formula & space group & theory & V/N [Å^3/atom] \\
\hline
cubic Ag1 Ta7 & Im-3m & EAM (force field) & 18.1 \\